| Crystal | Method | Remark | Result |
|---|---|---|---|
| amorphous Ge23Te39Se38 | r2SCAN+rVV10 | a learned potential made the glass | volumetric mass density 4.805 g/cm3; modulus of elasticity 16.8 GPa; mean coordination number 2.50; mean bond length 2.524 Å; formation energy -0.0643 eV atom⁻¹ |
| a-Hf₂₉.₇Ti₃.₇O₆₆.₇ | DFT (r2SCAN) | a learned potential made the glass | static k value 18.8 |
| a-Si₁₆.₂Al₁₁.₈La₈.₈O₆₃.₂ | DFT (r2SCAN) | a learned potential made the glass | formation energy -3.195 eV atom⁻¹ |
| a-La₁₉Al₉.₁Zr₇.₆Hf₂.₃O₆₂ | r2SCAN with HSE06's shift | a learned potential made the glass | computed Tauc band gap 5.43 eV; index of refraction (n) for 633 nm light 2.004 |